Formula, Space group, System, Theory, Remark, Result
Sn3Si5, I-42m, -, PBEsol, -, volume per atom 25.0 A^3/atom
WYO4, "Cmmm, orthorhombic", -, PBEsol, without LO-TO splitting, highest phonon wavenumber at q = 0 (without LO–TO splitting) 795 1/cm
Ni3Al2As, "R-3m, rhombohedral", -, LDA, -, volume per atom 12.1 A^3/atom
AlB2P2As, "I-4m2, tetragonal", -, r2SCAN-L, -, volume per atom 15.1 A^3/atom
CaZr2Co2, I4/mmm, -, r2SCAN, without LO-TO splitting, highest phonon wavenumber at q = 0 (without LO–TO splitting) 264 1/cm
Ni8Re, "I4/mmm, tetragonal", -, MACE-MPA-0 (machine-learned potential), without LO-TO splitting, highest phonon wavenumber at q = 0 (without LO–TO splitting) 263 1/cm
IrTa3Zr2, "R-3m, rhombohedral", -, MS-PBEl, -, density of electronic states g(E) within roughly 0.2 eV on either side of the Fermi level 0.453 states/eV per atom
CdMgSe2, "P-4m2, tetragonal", -2.4% (001) biaxial strain, LDA, -, volume per atom 26.5 A^3/atom
Zn2Sc, "P-62m, hexagonal", -, PBEsol, without LO-TO splitting, highest phonon wavenumber at q = 0 (without LO–TO splitting) 245 1/cm
GaZn2LiS4, "I-42m, tetragonal", at 10 GPa, r2SCAN, -, "wavenumber of the lowest-lying optical phonon at the Brillouin zone centre (negative if imaginary) 91.09 1/cm; relative permittivity ε_r (electronic contribution, averaged over directions) 5.155; polarization-averaged long-wavelength refractive index 2.271; n_e − n_o 0.018"
zeta′-SnAu5, -, uniaxial strain ε = +0.75% along [0001], CHGNet 0.3.0 (machine-learned potential), without LO-TO splitting, highest phonon wavenumber at q = 0 (without LO–TO splitting) 60 1/cm
VNbMgO2F8, "Cm, monoclinic", uniaxial strain ε = +2.4% along [100], r2SCAN+D3(BJ), -, theoretical min. direct gap 3.154 eV
Al2Ga2P3As, P3m1, -, MACE-MPA-0 (machine-learned potential), -, volume per atom 21.5 A^3/atom
TiAg2Se3, "Imm2, orthorhombic", lattice parameters set to Ag2SnSe3 values, HSE06, -, theoretical E_gap 1.72 eV
MnAl2Si, P63/mmc, -, PBEsol, -, wavenumber of the lowest-lying optical phonon at the Brillouin zone centre (negative if imaginary) 155.1 1/cm
TlKSSe, "I212121, orthorhombic", -, BLYP, doubtful: it relaxed to a cell whose proportions differ from the given one's by over 8%, theoretical min. direct gap 0.753 eV